| Crystal | Space group | System | Functional | Remark | Result |
|---|---|---|---|---|---|
| InGa₂N₂As | #44 | -1.5% biaxial strain in the (001) plane | MS-PBEl | - | density of states within about 0.2 eV of the Fermi level 0.162 states/eV per atom; energy relative to the unstrained cell 2.929 meV/atom; mean in-plane stress, positive in tension -2.036 GPa |
| SrZrRh₂ | #123 | - | PET-OMat-S (machine-learned potential) | - | volume 20.6 Å³ per atom |
| D022 TaPt₃ | #139 | - | r2SCAN | without LO-TO splitting | highest zone-center phonon 170 cm⁻¹ |
| ScAuO | #129 | - | r2SCAN | - | volume 15.3 Å³ per atom |
| Ga₂Te₅ | #87 | +0.75% uniaxial strain along [100] | r2SCAN | without LO-TO splitting | highest zone-center phonon 233 cm⁻¹ |
| In₂AlP₃ | #164 | -3% biaxial strain in the (0001) plane | PBEsol | - | resistivity times mean free path, ρλ (along c) 13.01 10⁻¹⁶ Ω m²; energy relative to the unstrained cell 15.13 meV/atom; mean in-plane stress, positive in tension -4.189 GPa |
| ordered Y₂Se₂.₅S₀.₅ | #2 | - | r2SCAN | - | static dielectric constant 16.9 |
| CaPtSn | #129 | - | PBEsol | - | calculated band gap 0.00 eV |
| Ca₂BiSbO₆ | #146 | - | SevenNet-0 (machine-learned potential) | - | formation energy -2.11 eV per atom |
| Hf₂ZrAl₆ | #191 | - | MS0 | - | formation energy -0.39 eV per atom |
| Cu₂ZnPbS₄ | #82 | - | PBEsol | - | density of states within about 0.2 eV of the Fermi level 0.286 states/eV per atom |
| ScAlCO | #186 | -1.6% uniaxial strain along [1-100] | mTASK | - | calculated band gap 2.01 eV |
| CuMg2GaS4 | I-4 | - | PBEsol | - | elastic constant C33 88.18 GPa; elastic constant C44 36.22 GPa; Poisson's ratio (Hill average) 0.344; longitudinal speed of sound in a polycrystal 5.718 km/s; transverse speed of sound in a polycrystal 2.790 km/s; elastic Debye temperature 341.9 K |
| LuRh2PtB | P4/mmm | - | PBEsol | - | elastic constant C33 409.7 GPa; elastic constant C44 63.99 GPa; Poisson's ratio (Hill average) 0.312; longitudinal speed of sound in a polycrystal 4.949 km/s; transverse speed of sound in a polycrystal 2.588 km/s; elastic Debye temperature 354.8 K |
| CaAl₂O₄ | #11 | +2.4% uniaxial strain along [100], other dimensions held | r2SCAN-L | - | energy relative to the unstrained cell 7.004 meV/atom; uniaxial stress, positive in tension 9.603 GPa |
| YHCl2 | P63/mmc | on the lattice of LaHCl2 | r2SCAN+D3(BJ) | - | lowest optical phonon at the zone centre (negative if imaginary) 17.97 cm⁻¹ |
| WVSiGe₃ | #38 | - | r2SCAN | - | electron-phonon coupling constant λ 0.226; electrons' mean free path at 300 K 10.12 nm |
| Cu₄TiTe₄ | #121 | at 4 GPa | PBEsol | - | volume 21.7 Å³ per atom |
| NiCo | #221 | - | HISS | - | volume 11.5 Å³ per atom |
| CaYIr4 | F-43m | +2% biaxial strain in the (001) plane | HISS | doubtful: the cell isn't fully relaxed | volume 17.9 Å³ per atom |
| CsKCaH4 | I4mm | - | HSE06 | - | calculated band gap 4.21 eV |
| FeV | Pm-3m | -2% biaxial strain in the (001) plane | PBEsol+DMFT | - | largest lasting moment of a d shell in the paramagnet 0.861 μB; largest instantaneous moment of a d shell 1.913 μB; mass enhancement of the quasiparticles 2.042 |
| ScCu₄In | #216 | +2.4% uniaxial strain along [001], other dimensions held | PET-OMat-S (machine-learned potential) | without LO-TO splitting | highest zone-center phonon 281 cm⁻¹ |
| RbNaZn2P2 | P-3m1 | - | GAM | - | formation energy -0.21 eV per atom |
| AgInGa₄TeS₃Se₄ | #8 | - | evGW0@r2SCAN | - | calculated band gap 1.58 eV |
| NaCl-type InP | - | -0.5% biaxial strain in the (110) plane | HSE06 | - | lowest optical phonon at the zone centre (negative if imaginary) 149.6 cm⁻¹ |
| Cd₂Zn₃S₂Se₃ | #160 | +2% biaxial strain in the (11-20) plane | HSE06 | - | calculated band gap 1.53 eV |
| Sr₂CuAl | #160 | on the lattice of Sr2PtAl | r2SCAN | without LO-TO splitting | highest zone-center phonon 264 cm⁻¹ |
| LaAgO₂ | #194 | - | HSE06 | - | calculated smallest direct gap 4.351 eV |
| Co4Pd5 | I4/mmm | - | PBEsol | - | volume 13.0 Å³ per atom |
| In₅N₂P₃ | #160 | - | PET-MAD-S 1.6+D3(BJ) (machine-learned potential) | - | lowest optical phonon at the zone centre (negative if imaginary) 37.56 cm⁻¹ |
| MgSiPAs | I212121 | - | PET-MAD-S 1.6 (machine-learned potential) | - | lowest optical phonon at the zone centre (negative if imaginary) 108.7 cm⁻¹ |